Simulation summary

La₂PdCu in #38 by DFT (r2SCAN) → E_form -0.5 eV atom⁻¹
Au2SbTe in P-6m2 by DFT (r2SCAN) (remark: doubtful: two programs disagree under PBEsol) → lattice constant c 5.692 Å
Cu₅Ge in #65 by DFT (PBEsol) → K_0 156 GPa
Ti₃AlC in #221 by DFT (PBEsol) (remark: without LO-TO splitting) → maximum zone-center phonon frequency (no LO-TO splitting) 709 cm^-1
Ga2AlP2Sb in I-4m2 by SCAN → atomic volume 23 A^3/atom
CdAlAsTe in #160 by hybrid DFT (HSE06) → calculated energy gap 1.1 eV
SnC in P3m1, +1.6% biaxial strain in the (0001) plane by MACE-MPA-0 (machine-learned potential) → E_strain 6.051 meV atom⁻¹, mean biaxial stress (tension positive) 3.534 GPa
Ba₂ZnO₃ in #62 by rigid-ion Morse (force field) → lowest zone-center optical phonon frequency (negative if imaginary) 40.85 cm^-1
Sr₃Zn₃BiAs₂H₃ in #146 by PET-OMat-S (machine-learned potential) → atomic volume 20 A^3/atom
Sn₄SSeTe₂ in #160, at 3 GPa by DFT (PBEsol) (remark: without LO-TO splitting) → maximum zone-center phonon frequency (no LO-TO splitting) 202 cm^-1
In3AlN3Sb in P3m1 by DFT (r2SCAN) → atomic volume 18 A^3/atom
Ga₃PAsSb in #156 by mTASK → calculated energy gap 0.5 eV